[r2SCAN+rVV10] a free-standing (111) film of 5 cation layers cut from polar orthorhombic (Pca21) HfO2, polar axis c, with 1 × (O replaced by 2 Cl) on each face per 45 Å² cell (remark: not checked against measurements): mean bond length of O bound to 4 cations (at the polarization's negative face) = 2.16 Å, mean Bader charge of O bound to 4 cations (at the polarization's negative face) = -1.32 e
[r2SCAN+rVV10] polar o-phase (Pca21) ZrO2 (111) film with 4 layers of metal ions and vacuum on both sides, polarization along c, 1 F⁻ adsorbed on the positive surface and 1 O replaced by F on the negative surface per 46 Å² cell (remark: not checked against measurements): mean bond length of O bound to 4 cations (at the polarization's positive face) = 2.19 Å, mean Bader charge of O bound to 4 cations (at the polarization's positive face) = -1.35 e
[r2SCAN+rVV10] polar o-phase (Pca21) Hf0.5Zr0.5O2 (111) film with 5 layers of metal ions and vacuum on both sides, P along c, Hf and Zr ordered on alternate planes, Cl substituted for 1 O per 45 Å² on each face, 2 Cl per O removed (remark: not checked against measurements; it may have no barrier to the lower form; only metastable): mean bond length of O bound to 4 cations (at the polarization's positive face) = 2.22 Å, mean Bader charge of O bound to 4 cations (at the polarization's positive face) = -1.36 e